Task: estimate the RPBE//rev-vdW-DF2 result for RhCp(CO)2 adsorbed on Rh(211) precovered with 7.3 CO per nm² (periodic surface cell of 1.78 square nanometres) (remark: the same calculation in rev-vdW-DF2 missed its lab check on clean surfaces; a bond is so stretched that an adsorbate may be little more than its pieces; it may split as it lands).
Answer: change in adsorption energy from the clean surface (positive if weaker) 2.40 eV